Calculated properties

Formula; Space group; Case; Theory; Remark; Result
Ti₂HfCN₂; Imm2; -1% uniaxial strain along [100]; DFT-PBE; -; average DOS within approximately ±0.2 eV of the Fermi level 0.359 states/eV per atom
PdCuAuSn; Pmm2; -3.6% biaxial strain in the (100) plane, other dimensions held; DFT-PBE; -; "average DOS within approximately ±0.2 eV of the Fermi level 0.334 states/eV per atom; energy difference ΔE with respect to the unstrained lattice 39.53 meV per atom; average in-plane normal stress (+ tensile, − compressive) -11.75 GPa"
tetragonal molybdenum dioxide; -; -; DFT-PBE; doubtful; "average DOS within approximately ±0.2 eV of the Fermi level 0.306 states/eV per atom; spin polarisation of the electronic states near the Fermi level 67.95 %"
hafnium chromium nitride HfCrN; Cmmm; -; DFT-r2SCAN; -; "average DOS within approximately ±0.2 eV of the Fermi level 0.622 states/eV per atom; spin polarisation of the electronic states near the Fermi level 15.11 %; highest spin moment of any atom 1.989 Bohr magnetons"
palladium nickel silicide PdNiSi; P6̄2m; +4.5% uniaxial strain along [0001], other dimensions held; DFT (LDA); -; average DOS within approximately ±0.2 eV of the Fermi level 0.273 states/eV per atom
molybdenum palladium silicide MoPdSi; F4̄3m; -; DFT-r2SCAN; -; "average DOS within approximately ±0.2 eV of the Fermi level 0.430 states/eV per atom; average vF 1.936 10⁵ m/s; spin polarisation of the electronic states near the Fermi level 91.70 %; highest spin moment of any atom 1.736 Bohr magnetons"
intermetallic La₂MgPb; P6₃/mmc; -; DFT-PBE; -; average DOS within approximately ±0.2 eV of the Fermi level 0.780 states/eV per atom
β-tungsten monoboride; Cmcm; +1.5% uniaxial strain along [001]; DFT-PBEsol; -; "average DOS within approximately ±0.2 eV of the Fermi level 0.394 states/eV per atom; average vF 6.661 10⁵ m/s"
GeAlAsSe; P4/mmm; -; DFT (LDA); -; "average DOS within approximately ±0.2 eV of the Fermi level 0.204 states/eV per atom; average vF 9.225 10⁵ m/s"
intermetallic Bi₃Pb; Cm; -; rSCAN; -; average DOS within approximately ±0.2 eV of the Fermi level 0.619 states/eV per atom
C15 ThRu₂; -; +2% biaxial strain in the (001) plane, other dimensions held; SCAN; -; average DOS within approximately ±0.2 eV of the Fermi level 1.170 states/eV per atom
CuMgSe2; R3m; +2% uniaxial strain along [0001]; DFT-PBEsol; -; "average DOS within approximately ±0.2 eV of the Fermi level 0.577 states/eV per atom; average vF 3.531 10⁵ m/s; energy difference ΔE with respect to the unstrained lattice 1.355 meV per atom; uniaxial tensile stress (negative in compression) 1.109 GPa"
HfOsSi; P-62m; -1.2% uniaxial strain along [11-20]; DFT-r2SCAN; doubtful: the average over energy may be far from the value at the Fermi level itself, and can even change the other way; average DOS within approximately ±0.2 eV of the Fermi level 0.404 states/eV per atom
WMoC; I-4m2; -; DFT-PBE; -; average DOS within approximately ±0.2 eV of the Fermi level 0.414 states/eV per atom
VPtS₂Se₂; P3̄m1; -; rev-vdW-DF2; -; "average DOS within approximately ±0.2 eV of the Fermi level 0.516 states/eV per atom; spin polarisation of the electronic states near the Fermi level 72.20 %; highest spin moment of any atom 1.320 Bohr magnetons"
Ge2InSbTe5; P3m1; +3% uniaxial strain along [1-100]; rVV10; doubtful; average DOS within approximately ±0.2 eV of the Fermi level 0.310 states/eV per atom